DFT results

m-HfO2(001)/a-SiO2 heterostructure, Si atom (bonded to 4 O at 1.58 to 1.73 Å; 2.6 Å from the defect's centre; 0.7 Å into the amorphous SiO2 from the interface) at an O vacancy (charge +2; 1.9 Å into the amorphous SiO2 from the interface) in a stack by PBEsol ΔSCF on HSE06 geometries (remark: atoms' shifts narrowly missed their lab check; one small model of the interface; includes a wider rearrangement of the stack; the frozen core made Si's shifts 12% too large in test molecules) => final-state (screening) contribution to the Si 2p binding energy shift relative to the same atom in the defect-free structure -0.06 eV